Relaxed structures from a DFT study of these cases:
- bis(1-dimethylamino-2-propoxo)copper adsorbed on bare Ru(0001)
- the reaction Cu(dmap)2 → C10H23CuN2O2* + H* (by C-H scission; Cu(dmap)2 = bis(1-dimethylamino-2-propoxo)copper) on bare Ru(0001)
- the reaction Cu(dmap)2 → Cu(dmap)* + dmap* (Cu(dmap)2 = bis(1-dimethylamino-2-propoxo)copper) on bare Ru(0001)

They can include metastable forms and reference structures, such as a clean host or a free molecule. Learned potentials proposed many of the starting structures, and made any amorphous part.

A slab (C10CuH24N2O2Ru100), relaxed in r2SCAN+rVV10 with the first 50 atoms held:
139
Lattice="13.485 0 0 -6.7425 11.6784 0 0 0 30" pbc="T T F"
Ru 0 1.557 6
Ru 2.697 1.557 6
Ru 5.394 1.557 6
Ru 8.091 1.557 6
Ru 10.788 1.557 6
Ru -1.348 3.893 6
Ru 1.348 3.893 6
Ru 4.045 3.893 6
Ru 6.742 3.893 6
Ru 9.44 3.893 6
Ru -2.697 6.228 6
Ru 0 6.228 6
Ru 2.697 6.228 6
Ru 5.394 6.228 6
Ru 8.091 6.228 6
Ru -4.045 8.564 6
Ru -1.348 8.564 6
Ru 1.348 8.564 6
Ru 4.045 8.564 6
Ru 6.742 8.564 6
Ru -5.394 10.9 6
Ru -2.697 10.9 6
Ru 0 10.9 6
Ru 2.697 10.9 6
Ru 5.394 10.9 6
Ru 1.348 0.779 8.126
Ru 4.045 0.779 8.126
Ru 6.742 0.779 8.126
Ru 9.44 0.779 8.126
Ru 12.136 0.779 8.126
Ru 0 3.114 8.126
Ru 2.697 3.114 8.126
Ru 5.394 3.114 8.126
Ru 8.091 3.114 8.126
Ru 10.788 3.114 8.126
Ru -1.348 5.45 8.126
Ru 1.348 5.45 8.126
Ru 4.045 5.45 8.126
Ru 6.742 5.45 8.126
Ru 9.44 5.45 8.126
Ru -2.697 7.786 8.126
Ru 0 7.786 8.126
Ru 2.697 7.786 8.126
Ru 5.394 7.786 8.126
Ru 8.091 7.786 8.126
Ru -4.045 10.121 8.126
Ru -1.348 10.121 8.126
Ru 1.348 10.121 8.126
Ru 4.045 10.121 8.126
Ru 6.742 10.121 8.126
Ru 0.001 1.543 10.246
Ru 8.087 1.555 10.247
Ru 1.351 3.889 10.22
Ru 9.434 3.894 10.245
Ru 2.693 6.236 10.24
Ru 1.331 8.571 10.244
Ru 4.059 8.569 10.236
Ru 6.751 8.568 10.246
Ru -0.003 10.905 10.249
Ru 2.695 10.904 10.249
Ru 5.396 10.902 10.244
Ru 2.704 1.561 10.269
Ru 5.393 1.558 10.253
Ru 10.784 1.555 10.253
Ru -1.356 3.903 10.257
Ru 4.043 3.889 10.252
Ru 6.738 3.893 10.252
Ru -2.691 6.226 10.263
Ru -0.013 6.237 10.293
Ru 5.394 6.227 10.251
Ru 8.091 6.228 10.252
Ru -4.04 8.561 10.259
Ru -1.345 8.558 10.265
Ru -5.394 10.9 10.252
Ru -2.695 10.904 10.261
Ru 1.348 0.748 12.3
Ru 4.054 0.776 12.31
Ru 6.742 0.788 12.31
Ru 9.432 0.777 12.302
Ru 12.133 0.755 12.297
Ru -0.016 3.061 12.263
Ru 2.673 3.129 12.344
Ru 5.399 3.121 12.303
Ru 8.069 3.111 12.296
Ru 10.759 3.084 12.289
Ru 1.35 5.381 12.303
Ru 6.737 5.448 12.306
Ru 4.089 5.47 12.305
Ru 9.392 5.458 12.288
Ru -2.718 7.802 12.304
Ru 5.408 7.789 12.3
Ru 8.097 7.787 12.301
Ru 2.739 7.853 12.253
Ru -4.043 10.119 12.305
Ru -1.366 10.143 12.302
Ru 4.052 10.116 12.285
Ru 6.741 10.128 12.304
Ru 1.371 10.155 12.292
Ru -1.389 5.413 12.396
Ru 0.046 7.822 12.388
H 0.09 3.19 14.236
O 1.781 4.439 14.181
Cu 2.518 6.459 14.273
O 0.559 7.719 14.397
H 11.528 3.036 14.703
H 10.103 4.107 14.656
N -1.529 5.123 14.737
H 1.597 9.495 14.658
C 0.704 3.874 14.905
H -3.184 6.421 14.89
H -0.882 9.903 14.898
H -1.588 7.204 15.037
C 11.1 3.97 15.085
H 3.795 9.161 15.087
C 0.935 8.794 15.222
C -2.177 6.328 15.302
C -0.23 4.957 15.443
H 0.283 5.917 15.372
H 4.925 7.853 15.426
H 1.923 2.221 15.514
C -0.257 9.581 15.739
C 4.061 8.394 15.814
C 1.26 2.955 15.976
N 2.934 7.459 15.994
H 11.002 3.886 16.178
H 0.066 10.478 16.272
H -2.245 6.24 16.397
C 1.717 8.207 16.399
H -0.872 8.972 16.407
H 0.454 2.43 16.493
H -0.458 4.758 16.502
H 1.833 3.531 16.707
H 4.184 5.929 16.705
H 4.316 8.865 16.773
H 1.05 7.505 16.909
C 3.297 6.475 17.027
H 1.993 8.993 17.115
H 2.477 5.769 17.163
H 3.507 6.971 17.985

A slab (C10CuH24N2O2Ru100), relaxed in r2SCAN+rVV10 with the first 50 atoms held:
139
Lattice="13.485 0 0 -6.7425 11.6784 0 0 0 30" pbc="T T F"
Ru 0 1.557 6
Ru 2.697 1.557 6
Ru 5.394 1.557 6
Ru 8.091 1.557 6
Ru 10.788 1.557 6
Ru -1.348 3.893 6
Ru 1.348 3.893 6
Ru 4.045 3.893 6
Ru 6.742 3.893 6
Ru 9.44 3.893 6
Ru -2.697 6.228 6
Ru 0 6.228 6
Ru 2.697 6.228 6
Ru 5.394 6.228 6
Ru 8.091 6.228 6
Ru -4.045 8.564 6
Ru -1.348 8.564 6
Ru 1.348 8.564 6
Ru 4.045 8.564 6
Ru 6.742 8.564 6
Ru -5.394 10.9 6
Ru -2.697 10.9 6
Ru 0 10.9 6
Ru 2.697 10.9 6
Ru 5.394 10.9 6
Ru 1.348 0.779 8.126
Ru 4.045 0.779 8.126
Ru 6.742 0.779 8.126
Ru 9.44 0.779 8.126
Ru 12.136 0.779 8.126
Ru 0 3.114 8.126
Ru 2.697 3.114 8.126
Ru 5.394 3.114 8.126
Ru 8.091 3.114 8.126
Ru 10.788 3.114 8.126
Ru -1.348 5.45 8.126
Ru 1.348 5.45 8.126
Ru 4.045 5.45 8.126
Ru 6.742 5.45 8.126
Ru 9.44 5.45 8.126
Ru -2.697 7.786 8.126
Ru 0 7.786 8.126
Ru 2.697 7.786 8.126
Ru 5.394 7.786 8.126
Ru 8.091 7.786 8.126
Ru -4.045 10.121 8.126
Ru -1.348 10.121 8.126
Ru 1.348 10.121 8.126
Ru 4.045 10.121 8.126
Ru 6.742 10.121 8.126
Ru 8.087 1.56 10.249
Ru -1.35 3.894 10.25
Ru 9.441 3.894 10.248
Ru 2.7 6.224 10.243
Ru 8.092 6.231 10.25
Ru 4.053 8.561 10.248
Ru 5.401 10.899 10.247
Ru -0.001 1.56 10.254
Ru 2.694 1.557 10.251
Ru 5.393 1.559 10.255
Ru 10.786 1.561 10.256
Ru 1.346 3.891 10.254
Ru 4.043 3.889 10.255
Ru 6.742 3.895 10.254
Ru -2.698 6.227 10.25
Ru -0.003 6.23 10.253
Ru 5.399 6.234 10.254
Ru -4.051 8.563 10.256
Ru -1.351 8.566 10.252
Ru 1.34 8.568 10.258
Ru 6.74 8.56 10.259
Ru -5.394 10.901 10.253
Ru -2.694 10.898 10.252
Ru 0 10.895 10.264
Ru 2.688 10.9 10.251
Ru 1.346 0.774 12.304
Ru 4.037 0.781 12.3
Ru 6.718 0.802 12.299
Ru 9.443 0.816 12.293
Ru 12.149 0.79 12.295
Ru -0.002 3.118 12.305
Ru 2.695 3.108 12.303
Ru 5.394 3.105 12.301
Ru 8.091 3.127 12.302
Ru 10.786 3.124 12.306
Ru 1.339 5.436 12.294
Ru 4.048 5.416 12.292
Ru 6.763 5.429 12.296
Ru 9.445 5.446 12.304
Ru -1.351 5.456 12.303
Ru -2.705 7.784 12.306
Ru -0.033 7.773 12.296
Ru 2.686 7.796 12.277
Ru 8.109 7.793 12.3
Ru -4.041 10.123 12.306
Ru -1.374 10.114 12.302
Ru 4.05 10.125 12.279
Ru 6.769 10.132 12.295
Ru 5.369 7.784 12.371
Ru 1.355 10.134 12.367
H 9.177 0.409 14.475
H 4.28 5.812 14.471
H 2.141 5.936 14.545
O 4.881 7.807 14.47
O 1.833 10.095 14.467
H 11.307 0.317 14.564
Cu 3.359 8.956 14.595
H 6.691 0.284 14.666
H 6.766 5.943 14.674
H 0.75 6.876 15.117
H 5.961 11.063 15.131
C 4.755 6.571 15.151
C 1.956 11.329 15.153
C 1.667 6.375 15.431
C 5.037 11.55 15.446
C 7.336 0.175 15.55
C 6.115 6.046 15.554
H 7.415 1.154 16.028
H 6.034 5.064 16.025
H 1.416 5.557 16.124
N 2.569 7.342 16.064
N 4.142 10.567 16.064
H 12.019 0.683 16.151
H 6.607 6.744 16.236
H 0.095 11.152 16.224
C 3.861 6.722 16.38
C 2.845 11.173 16.384
H 3.723 5.734 16.849
H 9.716 0.478 16.864
H 0.988 8.359 16.973
H 5.727 9.547 16.963
H 4.379 7.363 17.097
H 2.329 10.52 17.092
C 1.89 7.82 17.267
C 4.822 10.077 17.262
H 2.532 8.489 17.835
H 4.183 9.397 17.82
H 1.602 6.984 17.921
H 5.105 10.906 17.927

A slab (C10CuH24N2O2Ru100), relaxed in r2SCAN+rVV10 with the first 50 atoms held:
139
Lattice="13.485 0 0 -6.7425 11.6784 0 0 0 30" pbc="T T F"
Ru 0 1.557 6
Ru 2.697 1.557 6
Ru 5.394 1.557 6
Ru 8.091 1.557 6
Ru 10.788 1.557 6
Ru -1.348 3.893 6
Ru 1.348 3.893 6
Ru 4.045 3.893 6
Ru 6.742 3.893 6
Ru 9.44 3.893 6
Ru -2.697 6.228 6
Ru 0 6.228 6
Ru 2.697 6.228 6
Ru 5.394 6.228 6
Ru 8.091 6.228 6
Ru -4.045 8.564 6
Ru -1.348 8.564 6
Ru 1.348 8.564 6
Ru 4.045 8.564 6
Ru 6.742 8.564 6
Ru -5.394 10.9 6
Ru -2.697 10.9 6
Ru 0 10.9 6
Ru 2.697 10.9 6
Ru 5.394 10.9 6
Ru 1.348 0.779 8.126
Ru 4.045 0.779 8.126
Ru 6.742 0.779 8.126
Ru 9.44 0.779 8.126
Ru 12.136 0.779 8.126
Ru 0 3.114 8.126
Ru 2.697 3.114 8.126
Ru 5.394 3.114 8.126
Ru 8.091 3.114 8.126
Ru 10.788 3.114 8.126
Ru -1.348 5.45 8.126
Ru 1.348 5.45 8.126
Ru 4.045 5.45 8.126
Ru 6.742 5.45 8.126
Ru 9.44 5.45 8.126
Ru -2.697 7.786 8.126
Ru 0 7.786 8.126
Ru 2.697 7.786 8.126
Ru 5.394 7.786 8.126
Ru 8.091 7.786 8.126
Ru -4.045 10.121 8.126
Ru -1.348 10.121 8.126
Ru 1.348 10.121 8.126
Ru 4.045 10.121 8.126
Ru 6.742 10.121 8.126
Ru -0.002 1.567 10.247
Ru 2.7 1.563 10.243
Ru 10.785 1.564 10.248
Ru 1.347 8.565 10.249
Ru 4.044 8.561 10.249
Ru -0.002 10.9 10.25
Ru 5.396 1.556 10.255
Ru 8.089 1.556 10.254
Ru -1.345 3.893 10.26
Ru 1.341 3.895 10.254
Ru 4.048 3.893 10.255
Ru 6.744 3.891 10.25
Ru 9.439 3.893 10.253
Ru -2.693 6.226 10.256
Ru -0.003 6.229 10.25
Ru 2.695 6.229 10.253
Ru 5.392 6.227 10.254
Ru 8.09 6.232 10.252
Ru -4.046 8.563 10.251
Ru -1.347 8.565 10.25
Ru 6.747 8.568 10.263
Ru -5.393 10.89 10.258
Ru -2.697 10.896 10.253
Ru 2.695 10.896 10.256
Ru 5.396 10.892 10.252
Ru 1.345 0.765 12.277
Ru 4.061 0.779 12.294
Ru 6.741 0.777 12.305
Ru 9.421 0.784 12.295
Ru 12.129 0.781 12.281
Ru 2.726 3.132 12.29
Ru 5.4 3.118 12.304
Ru 8.096 3.115 12.304
Ru 10.763 3.133 12.296
Ru 6.744 5.443 12.299
Ru -1.365 5.464 12.3
Ru 1.356 5.479 12.297
Ru 4.051 5.454 12.302
Ru 9.435 5.455 12.306
Ru -2.691 7.78 12.307
Ru -0.002 7.791 12.304
Ru 2.688 7.783 12.303
Ru 5.385 7.754 12.298
Ru 8.109 7.771 12.301
Ru -4.019 10.101 12.296
Ru -1.352 10.118 12.304
Ru 1.341 10.116 12.307
Ru 4.009 10.109 12.292
Ru 0.013 3.096 12.37
Ru 6.727 10.121 12.366
H 3.258 1.24 14.537
O 0.245 2.661 14.469
H 2.271 3.147 14.464
H 4.508 10.076 14.492
O 6.532 10.557 14.466
H 10.294 0.315 14.573
Cu 0.017 0.768 14.595
H 0.913 5.228 14.674
H 5.847 7.985 14.673
C 1.379 3.172 15.148
H -3.592 11.242 15.104
H 10.412 1.984 15.15
C 5.408 10.044 15.163
C 3.116 0.607 15.421
C 10.442 0.939 15.461
C 1.148 4.611 15.554
C 5.644 8.604 15.56
H 2.035 5.034 16.029
N 11.736 0.643 16.083
H 3.947 0.802 16.117
N 1.824 0.893 16.052
H 4.77 8.186 16.064
H 9.614 0.744 16.161
H 0.294 4.683 16.233
H 6.519 8.527 16.21
C 1.705 2.321 16.372
C 5.108 10.892 16.396
H 2.627 2.7 16.84
H 4.189 10.517 16.875
H 11.828 2.517 17.002
H -4.992 10.692 16.96
H 0.891 2.44 17.091
H 5.931 10.763 17.102
C 1.753 0.064 17.255
C 11.818 1.465 17.29
H 0.848 0.275 17.818
H 2.616 0.242 17.913
H 12.723 1.243 17.85
H 10.955 1.29 17.949

A slab (C10CuH24N2O2Ru100), relaxed in r2SCAN+rVV10 with the first 50 atoms held:
139
Lattice="13.485 0 0 -6.7425 11.6784 0 0 0 30" pbc="T T F"
Ru 0 1.557 6
Ru 2.697 1.557 6
Ru 5.394 1.557 6
Ru 8.091 1.557 6
Ru 10.788 1.557 6
Ru -1.348 3.893 6
Ru 1.348 3.893 6
Ru 4.045 3.893 6
Ru 6.742 3.893 6
Ru 9.44 3.893 6
Ru -2.697 6.228 6
Ru 0 6.228 6
Ru 2.697 6.228 6
Ru 5.394 6.228 6
Ru 8.091 6.228 6
Ru -4.045 8.564 6
Ru -1.348 8.564 6
Ru 1.348 8.564 6
Ru 4.045 8.564 6
Ru 6.742 8.564 6
Ru -5.394 10.9 6
Ru -2.697 10.9 6
Ru 0 10.9 6
Ru 2.697 10.9 6
Ru 5.394 10.9 6
Ru 1.348 0.779 8.126
Ru 4.045 0.779 8.126
Ru 6.742 0.779 8.126
Ru 9.44 0.779 8.126
Ru 12.136 0.779 8.126
Ru 0 3.114 8.126
Ru 2.697 3.114 8.126
Ru 5.394 3.114 8.126
Ru 8.091 3.114 8.126
Ru 10.788 3.114 8.126
Ru -1.348 5.45 8.126
Ru 1.348 5.45 8.126
Ru 4.045 5.45 8.126
Ru 6.742 5.45 8.126
Ru 9.44 5.45 8.126
Ru -2.697 7.786 8.126
Ru 0 7.786 8.126
Ru 2.697 7.786 8.126
Ru 5.394 7.786 8.126
Ru 8.091 7.786 8.126
Ru -4.045 10.121 8.126
Ru -1.348 10.121 8.126
Ru 1.348 10.121 8.126
Ru 4.045 10.121 8.126
Ru 6.742 10.121 8.126
Ru -0.002 1.556 10.249
Ru 5.397 1.559 10.244
Ru 8.09 1.559 10.248
Ru 1.348 3.899 10.248
Ru 4.05 3.896 10.242
Ru 6.744 3.893 10.25
Ru 9.44 3.895 10.244
Ru 6.742 8.565 10.246
Ru -5.397 10.899 10.246
Ru 0.002 10.905 10.242
Ru 5.392 10.898 10.249
Ru 2.698 1.554 10.256
Ru 10.787 1.56 10.25
Ru -1.347 3.894 10.257
Ru -2.696 6.23 10.255
Ru 0.011 6.238 10.293
Ru 2.688 6.23 10.26
Ru 5.394 6.225 10.258
Ru 8.092 6.228 10.251
Ru -4.044 8.562 10.253
Ru -1.342 8.558 10.259
Ru 1.345 8.56 10.257
Ru 4.043 8.562 10.258
Ru -2.699 10.903 10.254
Ru 2.697 10.904 10.253
Ru 1.344 0.759 12.294
Ru 4.05 0.783 12.295
Ru 6.745 0.802 12.298
Ru 9.441 0.788 12.303
Ru 12.131 0.775 12.304
Ru -0.011 3.07 12.29
Ru 2.718 3.087 12.286
Ru 5.405 3.11 12.299
Ru 8.094 3.116 12.302
Ru 10.775 3.103 12.298
Ru -1.382 5.441 12.313
Ru 6.746 5.447 12.305
Ru 4.085 5.461 12.296
Ru 9.424 5.45 12.299
Ru -2.739 7.794 12.295
Ru 2.725 7.789 12.306
Ru 5.401 7.783 12.298
Ru 8.089 7.787 12.304
Ru -4.057 10.125 12.297
Ru -1.384 10.145 12.29
Ru 4.057 10.135 12.293
Ru 6.739 10.12 12.3
Ru 1.37 10.163 12.292
Ru 1.376 5.391 12.372
Ru -0.023 7.867 12.39
H -1.235 4.716 14.369
H 0.431 3.414 14.516
O 1.748 5.023 14.459
O -0.143 8.235 14.499
H 1.058 9.94 14.493
H 3.04 9.055 14.602
H -1.332 10.629 14.633
H 2.729 2.544 14.667
Cu 0.936 6.706 14.677
H -2.173 6.09 15.046
C 1.162 3.945 15.176
H 4.022 7.734 15.244
C 0.355 9.378 15.166
C -1.589 5.203 15.297
C 3.319 8.523 15.517
C -0.789 10.298 15.532
C 2.241 2.957 15.563
H -2.245 4.465 15.787
H -0.43 11.201 16.032
H 1.826 2.11 16.116
N -0.453 5.578 16.129
N 2.136 7.936 16.148
H 3.009 3.451 16.162
H 3.819 9.238 16.189
H -1.504 9.778 16.174
C 0.42 4.438 16.416
C 1.123 8.962 16.422
H -0.146 3.597 16.849
H 1.575 9.854 16.885
H 3.264 6.467 17.111
H -1.55 7.066 17.102
H 0.404 8.543 17.13
H 1.156 4.763 17.156
C -0.98 6.171 17.355
C 2.57 7.267 17.372
H -1.647 5.471 17.882
H 1.718 6.838 17.895
H -0.172 6.442 18.032
H 3.08 7.965 18.052

A slab (C10CuH24N2O2Ru100), relaxed in r2SCAN+rVV10 with the first 50 atoms held:
139
Lattice="13.485 0 0 -6.7425 11.6784 0 0 0 30" pbc="T T F"
Ru 0 1.557 6
Ru 2.697 1.557 6
Ru 5.394 1.557 6
Ru 8.091 1.557 6
Ru 10.788 1.557 6
Ru -1.348 3.893 6
Ru 1.348 3.893 6
Ru 4.045 3.893 6
Ru 6.742 3.893 6
Ru 9.44 3.893 6
Ru -2.697 6.228 6
Ru 0 6.228 6
Ru 2.697 6.228 6
Ru 5.394 6.228 6
Ru 8.091 6.228 6
Ru -4.045 8.564 6
Ru -1.348 8.564 6
Ru 1.348 8.564 6
Ru 4.045 8.564 6
Ru 6.742 8.564 6
Ru -5.394 10.9 6
Ru -2.697 10.9 6
Ru 0 10.9 6
Ru 2.697 10.9 6
Ru 5.394 10.9 6
Ru 1.348 0.779 8.126
Ru 4.045 0.779 8.126
Ru 6.742 0.779 8.126
Ru 9.44 0.779 8.126
Ru 12.136 0.779 8.126
Ru 0 3.114 8.126
Ru 2.697 3.114 8.126
Ru 5.394 3.114 8.126
Ru 8.091 3.114 8.126
Ru 10.788 3.114 8.126
Ru -1.348 5.45 8.126
Ru 1.348 5.45 8.126
Ru 4.045 5.45 8.126
Ru 6.742 5.45 8.126
Ru 9.44 5.45 8.126
Ru -2.697 7.786 8.126
Ru 0 7.786 8.126
Ru 2.697 7.786 8.126
Ru 5.394 7.786 8.126
Ru 8.091 7.786 8.126
Ru -4.045 10.121 8.126
Ru -1.348 10.121 8.126
Ru 1.348 10.121 8.126
Ru 4.045 10.121 8.126
Ru 6.742 10.121 8.126
Ru -0.002 1.559 10.248
Ru -1.352 3.892 10.248
Ru 6.743 3.898 10.246
Ru 0.003 6.224 10.247
Ru 2.695 6.219 10.244
Ru -4.05 8.56 10.244
Ru 4.05 8.558 10.242
Ru -0.006 10.904 10.204
Ru 5.398 10.914 10.239
Ru 2.695 1.562 10.252
Ru 5.407 1.563 10.259
Ru 8.083 1.556 10.272
Ru 10.798 1.561 10.258
Ru 1.347 3.897 10.252
Ru 4.049 3.895 10.252
Ru 9.44 3.893 10.254
Ru -2.698 6.229 10.252
Ru 5.393 6.23 10.258
Ru 8.091 6.23 10.255
Ru -1.355 8.568 10.259
Ru 1.355 8.575 10.264
Ru 6.746 8.561 10.259
Ru -5.391 10.898 10.255
Ru -2.701 10.889 10.255
Ru 2.688 10.892 10.268
Ru 1.392 0.788 12.281
Ru 4.005 0.807 12.289
Ru 6.743 0.794 12.334
Ru 9.457 0.817 12.298
Ru 0.004 3.141 12.29
Ru 2.707 3.12 12.301
Ru 5.4 3.114 12.303
Ru 8.085 3.116 12.305
Ru 10.774 3.138 12.299
Ru 1.352 5.449 12.302
Ru 4.04 5.449 12.303
Ru 9.445 5.448 12.302
Ru -1.352 5.455 12.305
Ru 6.743 5.452 12.305
Ru -0.005 7.729 12.292
Ru 5.391 7.748 12.301
Ru -2.704 7.788 12.305
Ru 2.696 7.788 12.312
Ru 8.102 7.775 12.306
Ru -4.023 10.113 12.302
Ru -1.373 10.112 12.314
Ru 3.998 10.097 12.283
Ru 6.743 10.127 12.311
Ru 12.157 0.793 12.368
Ru 1.388 10.087 12.41
O -0.036 10.878 13.78
H 5.651 10.185 13.949
Cu 2.874 9.412 14.439
N 12.338 0.543 14.625
H 10.238 0.305 14.817
H 0.855 1.22 14.804
H -0.382 8.715 14.778
C 6.024 10.804 14.829
H 7.114 10.789 14.891
H -0.386 2.468 15.031
H 1.125 6.995 15.021
H 10.866 1.955 15.072
H 6.078 8.115 15.108
C -0.129 1.426 15.235
C -0.108 10.781 15.221
H 5.265 0.759 15.285
C 11.044 0.894 15.256
H -2.254 10.843 15.329
C -0.002 9.314 15.618
H 0.759 11.342 15.591
C -1.396 11.423 15.683
O 4.054 9.775 15.837
N 1.368 8.879 15.935
C 1.411 7.408 15.991
C 5.406 9.978 15.97
C 6.175 8.662 16.055
H 2.428 7.09 16.221
H 11.07 0.699 16.334
H -0.091 1.264 16.321
H 7.239 8.808 16.258
H -0.655 9.106 16.479
H 0.726 7.028 16.762
H 5.742 8.045 16.843
H -1.424 11.466 16.774
H 5.586 10.546 16.907
C 1.728 9.398 17.266
H 1.731 10.487 17.259
H 2.73 9.068 17.518
H 1.001 9.041 18.009

A slab (C10CuH24N2O2Ru100), relaxed in r2SCAN+rVV10 with the first 50 atoms held:
139
Lattice="13.485 0 0 -6.7425 11.6784 0 0 0 30" pbc="T T F"
Ru 0 1.557 6
Ru 2.697 1.557 6
Ru 5.394 1.557 6
Ru 8.091 1.557 6
Ru 10.788 1.557 6
Ru -1.348 3.893 6
Ru 1.348 3.893 6
Ru 4.045 3.893 6
Ru 6.742 3.893 6
Ru 9.44 3.893 6
Ru -2.697 6.228 6
Ru 0 6.228 6
Ru 2.697 6.228 6
Ru 5.394 6.228 6
Ru 8.091 6.228 6
Ru -4.045 8.564 6
Ru -1.348 8.564 6
Ru 1.348 8.564 6
Ru 4.045 8.564 6
Ru 6.742 8.564 6
Ru -5.394 10.9 6
Ru -2.697 10.9 6
Ru 0 10.9 6
Ru 2.697 10.9 6
Ru 5.394 10.9 6
Ru 1.348 0.779 8.126
Ru 4.045 0.779 8.126
Ru 6.742 0.779 8.126
Ru 9.44 0.779 8.126
Ru 12.136 0.779 8.126
Ru 0 3.114 8.126
Ru 2.697 3.114 8.126
Ru 5.394 3.114 8.126
Ru 8.091 3.114 8.126
Ru 10.788 3.114 8.126
Ru -1.348 5.45 8.126
Ru 1.348 5.45 8.126
Ru 4.045 5.45 8.126
Ru 6.742 5.45 8.126
Ru 9.44 5.45 8.126
Ru -2.697 7.786 8.126
Ru 0 7.786 8.126
Ru 2.697 7.786 8.126
Ru 5.394 7.786 8.126
Ru 8.091 7.786 8.126
Ru -4.045 10.121 8.126
Ru -1.348 10.121 8.126
Ru 1.348 10.121 8.126
Ru 4.045 10.121 8.126
Ru 6.742 10.121 8.126
Ru 2.693 1.56 10.249
Ru 4.047 3.894 10.248
Ru 6.741 3.894 10.249
Ru -2.694 6.223 10.243
Ru 5.393 6.227 10.25
Ru -1.34 8.561 10.247
Ru 0.007 10.899 10.247
Ru -0.002 1.559 10.255
Ru 5.391 1.561 10.256
Ru 8.09 1.559 10.253
Ru 10.784 1.557 10.25
Ru -1.35 3.889 10.255
Ru 1.348 3.894 10.254
Ru 9.437 3.892 10.254
Ru 0.005 6.234 10.254
Ru 2.698 6.231 10.25
Ru 8.088 6.231 10.252
Ru -4.054 8.568 10.258
Ru 1.346 8.56 10.259
Ru 4.04 8.563 10.256
Ru 6.741 8.566 10.252
Ru -5.394 10.894 10.264
Ru -2.705 10.901 10.251
Ru 2.697 10.901 10.253
Ru 5.396 10.898 10.252
Ru 1.324 0.802 12.297
Ru 4.047 0.816 12.292
Ru 6.754 0.79 12.296
Ru 9.437 0.775 12.304
Ru 12.128 0.78 12.3
Ru 0 3.104 12.303
Ru 2.696 3.126 12.302
Ru 5.391 3.124 12.306
Ru 8.089 3.117 12.305
Ru 10.785 3.109 12.304
Ru -1.348 5.416 12.292
Ru 1.367 5.43 12.297
Ru 4.051 5.447 12.304
Ru 9.429 5.434 12.293
Ru 6.74 5.455 12.303
Ru -2.707 7.796 12.277
Ru 2.716 7.793 12.3
Ru 5.385 7.784 12.307
Ru 8.059 7.772 12.296
Ru -1.344 10.128 12.279
Ru 1.375 10.132 12.295
Ru 4.05 10.122 12.306
Ru 6.718 10.115 12.302
Ru -0.025 7.786 12.369
Ru -4.039 10.134 12.365
H 3.739 0.408 14.493
H -1.118 5.816 14.464
H -3.263 6.026 14.535
O -0.506 7.808 14.472
O -3.558 10.082 14.461
H 5.881 0.396 14.578
H 1.371 5.931 14.645
Cu -2.02 8.963 14.593
H 1.268 0.237 14.7
C -0.633 6.569 15.146
H 0.56 11.163 15.117
H 8.854 6.963 15.159
C -3.456 11.309 15.166
C 9.765 6.434 15.444
C -0.376 11.616 15.447
C 0.729 6.036 15.533
C 1.915 0.114 15.58
H 0.65 5.054 16.003
N -1.241 10.59 16.038
H 1.973 1.078 16.089
H 9.507 5.594 16.107
N -2.796 7.363 16.102
H 6.586 0.733 16.176
H 1.233 6.732 16.209
H -5.309 11.059 16.232
C -1.512 6.711 16.386
C -2.551 11.154 16.385
H -1.664 5.716 16.834
H 4.299 0.452 16.883
H 0.374 9.577 16.89
H -0.974 7.326 17.112
H -4.355 8.362 17.07
H -3.041 10.471 17.084
C -0.541 10.076 17.214
C -3.454 7.805 17.331
H -1.162 9.362 17.748
H -2.798 8.445 17.917
H -0.273 10.888 17.907
H -3.743 6.948 17.957
